Computed values

surface step SiH₄* + F* → SiH₃* + HF* on the Si/Ti-terminated (131) surface of C54 TiSi₂, indexed with a < b < c by RPBE//rev-vdW-DF2 (remark: not checked against measurements) → ΔEr (each adsorbed species calculated separately) 0.80 eV
the gas-phase reaction MoO2Br2 + Si(NH2)4 → MoO2(NH2)Br + SiBr(NH2)3, second reactant: a molecular model of an amino group; surface modeled: silicon nitride by ωB97X-D3(BJ) (remark: the pair has a much lower bound form, so the molecule may stay on the site instead) → entropy of reaction at 298 K and 1 bar 26.1 J/(mol K), ΔZPE_rxn -2.8 kJ mol⁻¹
product complex of the gas-phase abstraction Ir(Me-amd)(CO)2 + OH → Ir(CH3NC(CH3)NCH2)(CO)2 + H2O, doublet; Me-amd: N,N'-dimethylacetamidinate by ωB97M-V//ωB97X-D3(BJ) (remark: not checked against measurements) → ΔH_298 with respect to the isolated reactants -146.7 kJ mol⁻¹
4H-SiC(0001), with one H on each top Si atom, recoil ejection of C from the surface, kick 25° from the outward normal at a random open azimuth to the C atom, which has 4 C-Si bonds to the surface and lies 2.10 Å below the highest atom, 0.98 nm² cell at 0 K by r2SCAN meta-GGA (remark: on a coarse k-mesh that may miss the band edges) → calculated energy gap of the slab prior to the recoil event 3.14 eV